Computed values

| formula | space group | method | remark | ballistic conductance per area (across the (001) plane) [×10¹⁵ S/m²] | ballistic conductance per area (across the (100) plane) [×10¹⁵ S/m²] | ballistic conductance per area (across the (010) plane) [×10¹⁵ S/m²] | ballistic conductance per area (across the (110) plane) [×10¹⁵ S/m²] | ballistic conductance per area (across the (101) plane) [×10¹⁵ S/m²] | ballistic conductance per area (across the (011) plane) [×10¹⁵ S/m²] |
|---|---|---|---|---|---|---|---|---|---|
| LiIr3 | Imm2 | TASK | not checked against measurements | 0.837 | 1.18 | 0.700 | 1.16 | 1.11 | 0.841 |